Simulation summary

rhombohedral ScGaAl2O6 (space group R3), neutral aluminum antisite on the gallium site, 40-atom simulation cell, with respect to the elemental phases by PBEsol -> E_form -2.94 eV